{"formula": "Si3As4", "sg": "I-42m", "xc": "r2SCAN, static, by perturbation theory", "powder-averaged static d [pm/V]": 105.95, "largest static d for like polarisations [pm/V]": 144.76}
{"formula": "V2Si", "sg": "Pnma", "xc": "r2SCAN", "bulk modulus [GPa]": 142}